Calculated properties

Compound  Symmetry  System  Functional  γ<sub>surf</sub> [J m⁻²]
PtCuAl<sub>4</sub>(100) surface  I422  9.2 Å film  PET-OMat-S (machine-learned potential)  1.23
zinc silicon nitride(11-20) surface  P3m1  4.6 Å film  PBE  1.22